clean TiN(100), reaction SiH3(NSi2H6) → SiH3* + NSi2H6* at a full inhibitor layer of butanethiol (bound by BuSH → C4H9S* + ½ H2; 5.6 per nm²), 1.78 nm² periodic slab, gas held at 10 Pa by transition-state theory on optB88-vdW//r2SCAN+rVV10 (remark: not checked against measurements; from a constrained structure, not a true saddle; the final products' energy is unknown; the inhibitors move aside, over an unknown barrier; the reference layer relaxed to a lower form; with estimated vibrations) -> log10(r_net / s⁻¹) per site at 150 °C, competing reactions neglected -58.8, log10(r_net / s⁻¹) per site at 250 °C, competing reactions neglected -48.2, log10(r_net / s⁻¹) per site at 350 °C, competing reactions neglected -41.0
amorphous Al₂O₃ with 7.2×10¹⁴ OH/cm², reaction MoCl5 → MoCl4* + Cl* at a full inhibitor layer of (dimethylamino)dimethyl(3,3,3-trifluoropropyl)silane (bound by SiMe2(C2H4CF3)(NMe2) + H* → SiC5H10F3* + C2H7N; 1.8 per nm²), 1.11 nm² periodic slab, gas held at 10 Pa by transition-state theory on r2SCAN+rVV10 (remark: not checked against measurements; an unconfirmed saddle; one patch of a glass that a learned potential made; other bonds change too; the slab has a lower form; with estimated vibrations) -> Arrhenius activation energy of the reaction from the adsorbed state at 400 °C 0.89 eV, log10[k(400 °C)/s⁻¹] for the adsorbed precursor state reacting 6.5, log₁₀ of the forward reaction rate per surface site (s⁻¹) at 400 °C, back reaction ignored -2.7
amorphous HfO₂ with 6.7×10¹⁴ OH/cm², reaction O-[C6H12BO2]* + HfCl4 → O-HfCl3* + [C6H12BO2]Cl at a full inhibitor layer of pinacolborane (bound by HBpin + H* → BC6H12O2* + H2; 3.3 per nm²), less one molecule per cell,, 1.19 nm² of surface per supercell by ωB97M-V//r2SCAN+rVV10 (remark: not checked against measurements; one patch of a glass that a learned potential made) -> transition-state level, with the zero of energy at the separated reactants 0.21 eV, ETS − EIS, with the adsorbed state as initial state (IS) 0.88 eV, reaction energy from the separated reactants to the adsorbed products 0.04 eV, overall reaction energy, separated reactants to separated products 0.84 eV
clean (111) surface of rhodium, bis(ethylcyclopentadienyl)ruthenium adsorbed on a full inhibitor layer of butanethiol (bound by BuSH → C4H9S* + ½ H2; 7.0 per nm²), 0.99 nm² of surface per supercell by transition-state theory on r2SCAN+rVV10 (remark: not checked against measurements; r2SCAN+rVV10's magnetism here may be an artefact; with estimated vibrations) -> decadic logarithm of the molecular desorption rate constant in s⁻¹ at 150 °C 12.3
amorphous Ta₂O₅ with 4.7×10¹⁴ OH/cm², tetrakis(dimethylamido)hafnium adsorbed on a full inhibitor layer of bis(dimethylamino)dimethylsilane (bound by SiMe2(NMe2)2 + H* → SiC4H12N* + C2H7N; 3.1 per nm²), 1.27 nm² of surface per supercell by optB88-vdW//r2SCAN+rVV10 (remark: not checked against measurements; one patch of a glass that a learned potential made; the slab has a lower form) -> molecular adsorption energy, E(surface + molecule) − E(surface) − E(molecule) -0.96 eV
bare Ru(0001), reaction Hf(NMe2)4 → Hf(NMe2)3* + NMe2* (Hf(NMe2)4 = tetrakis(dimethylamido)hafnium) at a full inhibitor layer of 1-octanethiol (bound by OctSH → C8H17S* + ½ H2; 5.7 per nm²), 1.57 nm² cell, gas at 10 Pa by transition-state theory on r2SCAN+rVV10 (remark: not checked against measurements; from a constrained structure, not a true saddle; the final products' energy is unknown; with estimated vibrations) -> log10(r_net / s⁻¹) per site at 150 °C, competing reactions neglected -115.6, log10(r_net / s⁻¹) per site at 250 °C, competing reactions neglected -94.8, log10(r_net / s⁻¹) per site at 350 °C, competing reactions neglected -80.6
amorphous Si₃N₄ surface with 4.3 NH₂ nm⁻² and 4.3 NH nm⁻², reaction N-H* + MoCp2H2 → N-MoH(C5H5)2* + H2 (MoCp2H2 = bis(cyclopentadienyl)dihydridomolybdenum) at a full inhibitor layer of acetic acid (bound by AcOH + NH2* → C2H3O2* + NH3; 4.3 per nm²), 1.16 nm² periodic slab, gas held at 10 Pa by transition-state theory on r2SCAN+rVV10 (remark: not checked against measurements; a spectator ligand has slipped on or left its metal; an unconfirmed saddle; its edge-sharing tetrahedra may be unusually reactive; one patch of a glass that a learned potential made; the slab has a lower form; with estimated vibrations) -> Arrhenius activation energy of the reaction from the adsorbed state at 250 °C 3.06 eV, log10 of the prefactor of the reaction from the adsorbed state in s⁻¹ at 250 °C 11.5, log10[k(250 °C)/s⁻¹] for the adsorbed precursor state reacting -18.0, decadic logarithm of the reverse reaction rate constant, k in s⁻¹, at 250 °C 0.4, log10 of the reaction probability per surface collision at 250 °C -28.1
amorphous WO3 with 4.1 OH per nm² (a model of tungsten's native oxide), carrying the product of Mo(PhEt)2 → Mo(PhEt)* + PhEt, H2 adsorbed, 1.46 nm² of surface per supercell by HSE06-D3(BJ)//r2SCAN+rVV10 (remark: not checked against measurements; one patch of a glass that a learned potential made; the precursor's own reaction is doubtful) -> molecular adsorption energy, E(surface + molecule) − E(surface) − E(molecule) -0.13 eV
clean (0001) surface of cobalt, reaction [C5H14NSi]* + CoCp(CO)2 → C5H5* + [C5H14NSi]Co(CO)2* (CoCp(CO)2 = dicarbonyl(cyclopentadienyl)cobalt) at a full inhibitor layer of (dimethylamino)trimethylsilane (bound by SiMe3(NMe2) → SiC5H14N* + ½ H2; 2.0 per nm²), 1.47 nm² periodic slab, gas held at 10 Pa by transition-state theory on r2SCAN+rVV10 (remark: not checked against measurements; from a constrained structure, not a true saddle; with estimated vibrations) -> log10 of the prefactor of the reaction from the adsorbed state in s⁻¹ at 250 °C 13.1, log10[k(250 °C)/s⁻¹] for the adsorbed precursor state reacting -13.8
Si(100)-(2×1), with one Cl on each dimer atom, reaction Cl* + Hf(NEtMe)4 → NEtMe* + HfCl(NEtMe)3 (Hf(NEtMe)4 = tetrakis(ethylmethylamido)hafnium), 1.18 nm² cell by optB88-vdW//r2SCAN+rVV10 (remark: not checked against measurements; the gaseous product is hardly bound there) -> reaction energy from the separated reactants to the adsorbed products 0.00 eV
bare TaN(100) (cubic, distorted), reaction Mo(C6H6)2 → C12H11Mo* + H* (by C-H scission, on the surface's metal atoms), 1.54 nm² of surface per supercell by r2SCAN+rVV10 (remark: this method missed its lab check on barriers; a structure isn't fully relaxed; the ideal slab's distortion is peculiar to this cell; the saddle may be that of another motion) -> transition-state level, with the zero of energy at the separated reactants 0.57 eV
clean (110) surface of tungsten, (cyclopentadienyl)trimethoxohafnium adsorbed on a full inhibitor layer of butanethiol (bound by BuSH → C4H9S* + ½ H2; 6.1 per nm²), less one molecule per cell,, 1.48 nm² of surface per supercell by transition-state theory on r2SCAN+rVV10 (remark: not checked against measurements; the reference layer relaxed to a lower form; with estimated vibrations) -> activation energy for molecular desorption from the Arrhenius equation at 250 °C 0.61 eV, log10 A (s⁻¹), molecular desorption, 250 °C 18.3, decadic logarithm of the molecular desorption rate constant in s⁻¹ at 150 °C 11.0, decadic logarithm of the molecular desorption rate constant in s⁻¹ at 250 °C 12.4
amorphous MoO3 with 4.1 OH per nm² (a model of molybdenum's native oxide), reaction BuPO3H2* → BuPO3H2 at a full inhibitor layer of butylphosphonic acid (bound by BuPO3H2 + OH* → PC4H10O3* + H2O; 3.4 per nm²), 1.46 nm² cell by rev-vdW-DF2//r2SCAN+rVV10 (remark: r2SCAN+rVV10 missed its lab check on layers' densities and losses; from a constrained structure, not a true saddle; one patch of a glass that a learned potential made) -> activation barrier 1.23 eV
(101) face of α-cristobalite (SiO₂) bearing 4.9 single silanol groups per square nanometer, reaction O-[C3H9Si]* + MoCl5 → O-MoCl4* + [C3H9Si]Cl at a full inhibitor layer of (dimethylamino)trimethylsilane (bound by SiMe3(NMe2) + H* → SiC3H9* + C2H7N; 2.5 per nm²), 1.63 nm² periodic slab, gas held at 10 Pa by transition-state theory on optB88-vdW//r2SCAN+rVV10 (remark: not checked against measurements; a higher saddle may lie on the way; with estimated vibrations) -> log10[k(400 °C)/s⁻¹] for the adsorbed precursor state reacting -12.1
clean (110) surface of molybdenum, reaction MoOF4 → MoF4* + O* at a full inhibitor layer of acetic acid (bound by AcOH → C2H3O* + O* + ½ H2; 3.9 per nm²), 1.54 nm² of surface per supercell by optB88-vdW//r2SCAN+rVV10 (remark: not checked against measurements) -> reaction energy from the separated reactants to the adsorbed products -1.44 eV
bare Mo(110) versus α-cristobalite SiO2(101) with 4.9 Cl per nm², initial uptake of MoCl5 with no inhibitor, precursor partial pressure 10 Pa by transition-state theory on rev-vdW-DF2//r2SCAN+rVV10 (no better than guessing on published processes) (remark: this method missed its lab check on sticking probabilities; first steps on ideal surfaces, not a film's selectivity; the limits are for a further step that takes 1 s or no time; this approach missed its lab check on selectivity; uptake on Mo(110) may be too high) -> lower limit of log10 of the uptake rate on Mo(110) over that on chlorinated cristobalite (400 °C) 13.6, lower limit of log10 of the uptake rate on Mo(110) over that on chlorinated cristobalite (550 °C) 12.0, upper limit of log10 of the uptake rate on Mo(110) over that on chlorinated cristobalite (400 °C) 14.9, upper limit of log10 of the uptake rate on Mo(110) over that on chlorinated cristobalite (550 °C) 15.1
clean (111) surface of copper, reaction CoCp(CO)2 → Co(C5H5)(CO)* + CO* (CoCp(CO)2 = dicarbonyl(cyclopentadienyl)cobalt) at a full inhibitor layer of aniline (bound by aniline → C6H6N* + ½ H2; 5.4 per nm²), less one molecule per cell,, 1.48 nm² periodic slab, gas held at 10 Pa by transition-state theory on optB88-vdW//r2SCAN+rVV10 (remark: not checked against measurements; from a constrained structure, not a true saddle; the product can fall back, so it assumes a further step that takes 1 s; the top may be a constrained point on the way into the layer; with estimated vibrations) -> log10(r_net / s⁻¹) per site at 150 °C, competing reactions neglected -33.2, log10(r_net / s⁻¹) per site at 250 °C, competing reactions neglected -29.4, log10(r_net / s⁻¹) per site at 350 °C, competing reactions neglected -26.8
bare Pt(111), tricarbonyl(trimethylenemethane)ruthenium adsorbed on a full inhibitor layer of butylphosphonic acid (bound by BuPO3H2 → PC4H10O3* + ½ H2; 4.8 per nm²), less one molecule per cell,, 1.67 nm² cell, gas at 10 Pa by transition-state theory on optB88-vdW//r2SCAN+rVV10 (remark: not checked against measurements; the reference layer relaxed to a lower form; with estimated vibrations) -> log10(equilibrium coverage) of the molecularly adsorbed species at 250 °C, as a fraction of sites and with reactions neglected -5.7
bare Ru(0001) versus α-cristobalite SiO2(101) with 4.9 single silanols per nm², initial uptake of bis(cyclopentadienyl)ruthenium with no inhibitor, precursor at 10 Pa by transition-state theory on r2SCAN+rVV10 (no better than guessing on published processes) (remark: this method missed its lab check on sticking probabilities; first steps on ideal surfaces, not a film's selectivity; this approach missed its lab check on selectivity; uptake on Ru(0001) may be too high) -> lg of the Ru(0001)/hydroxylated cristobalite uptake rate ratio at 250 °C 20.2, lg of the Ru(0001)/hydroxylated cristobalite uptake rate ratio at 350 °C 16.8
amorphous TiO₂ with 4.1×10¹⁴ OH/cm², reaction O-H* + TiCl4 → O-TiCl3* + HCl at a full inhibitor layer of (dimethylamino)trimethylsilane (bound by SiMe3(NMe2) + H* → SiC3H9* + C2H7N; 3.4 per nm²), less one molecule per cell,, 1.46 nm² periodic slab, gas held at 10 Pa by transition-state theory on r2SCAN+rVV10 (remark: not checked against measurements; one patch of a glass that a learned potential made; with estimated vibrations) -> Arrhenius activation energy of the reaction from the adsorbed state at 250 °C 0.78 eV, log10 of the prefactor of the reaction from the adsorbed state in s⁻¹ at 250 °C 13.1, log10[k(250 °C)/s⁻¹] for the adsorbed precursor state reacting 5.5, decadic logarithm of the reverse reaction rate constant, k in s⁻¹, at 250 °C 7.3, log10 of the reaction probability per surface collision at 250 °C -1.9
bare C54-TiSi2(001), reaction [C2H5O]* + Hf(NMe2)4 → NMe2* + [C2H5O]Hf(NMe2)3 (Hf(NMe2)4 = tetrakis(dimethylamido)hafnium) at a full inhibitor layer of ethanol (bound by EtOH → C2H5O* + H*; 5.1 per nm²), 1.57 nm² cell by optB88-vdW//r2SCAN+rVV10 (remark: not checked against measurements; a surface atom is drawn up, over an unknown barrier; from a constrained structure, not a true saddle; includes a rearrangement of the surface; the slab has a lower form; the top may be a constrained point on the way into the layer) -> transition-state level, with the zero of energy at the separated reactants 0.04 eV
amorphous Si₂N₂O with surface coverages of 1.7 nm⁻² for NH₂, 3.4 nm⁻² for OH and 3.4 nm⁻² for NH, MoCl5 adsorbed, 1.18 nm² of surface per supercell by transition-state theory on HSE06-D3(BJ)//r2SCAN+rVV10 (remark: not checked against measurements; includes a surface proton's move; one patch of a glass that a learned potential made; the slab has a lower form) -> activation energy for molecular desorption from the Arrhenius equation at 250 °C 1.59 eV, decadic logarithm of the molecular desorption rate constant in s⁻¹ at 150 °C -0.3, decadic logarithm of the molecular desorption rate constant in s⁻¹ at 250 °C 3.4, decadic logarithm of the molecular desorption rate constant in s⁻¹ at 350 °C 5.8, decadic logarithm of the molecular desorption rate constant in s⁻¹ at 450 °C 7.6
Si(100)-(2×1):Cl with one Cl per dimer atom versus amorphous SiO₂ with 4.1 OH nm⁻², initial uptake of RuO4 with no inhibitor, precursor partial pressure 10 Pa by transition-state theory on rev-vdW-DF2//r2SCAN+rVV10 (no better than guessing on published processes) (remark: this method missed its lab check on sticking probabilities; first steps on ideal surfaces, not a film's selectivity; one patch of a glass that a learned potential made; the limits are for a further step that takes 1 s or no time; the slab has a lower form; this approach missed its lab check on selectivity; uptake on Cl-terminated Si may be too high) -> lower limit of the log10 uptake rate ratio (Cl-terminated Si/SiO₂) at 150 °C 12.2, lower limit of the log10 uptake rate ratio (Cl-terminated Si/SiO₂) at 250 °C 10.7, lower limit of the log10 uptake rate ratio (Cl-terminated Si/SiO₂) at 350 °C 9.6, upper limit at 150 °C of log10(uptake rate on Cl-terminated Si / uptake rate on SiO₂) 24.7, upper limit at 250 °C of log10(uptake rate on Cl-terminated Si / uptake rate on SiO₂) 23.1, upper limit at 350 °C of log10(uptake rate on Cl-terminated Si / uptake rate on SiO₂) 21.9
clean NiAl(110), bis(ethylcyclopentadienyl)ruthenium adsorbed on a full inhibitor layer of butanethiol (bound by BuSH → C4H9S* + ½ H2; 6.5 per nm²), 0.92 nm² periodic slab, gas held at 10 Pa by transition-state theory on r2SCAN+rVV10 (remark: not checked against measurements; crowded by its periodic images; with estimated vibrations) -> log10(equilibrium coverage) of the molecularly adsorbed species at 250 °C, as a fraction of sites and with reactions neglected -9.0